Simulation summary

Calculations on MgAlGaO4 (space group Imma) with SevenNet-l3i5 (machine-learned potential) yield a θ_D^el of 667.5 K.
Calculations on Cs2Tl3Br5 (space group C2/m) with PET-MAD-S 1.6+D3(BJ) (machine-learned potential) yield a θ_D^el of 84.37 K.
Calculations on ordered PtSe0.5S0.5 (space group P4/mmm) with SevenNet-l3i5 (machine-learned potential) yield a θ_D^el of 208.3 K.
Calculations on Al5P2Sb3 (space group Imm2) with MACE-MPA-0 (machine-learned potential) yield a θ_D^el of 325.7 K.
With DFT-PBEsol, we obtain for Cd4MnS4Se (space group I-4) a θ_D^el of 215.0 K.
With DFT-PBEsol, we obtain for RbAgGaF6 (space group C2) a θ_D^el of 217.7 K.
With PET-MAD-S 1.6 (machine-learned potential), we obtain for FrLi2P (space group Pmmn) a θ_D^el of 181.8 K.
With DFT-PBEsol, we obtain for La8P4Se3 (space group C2/m) a θ_D^el of 277.9 K.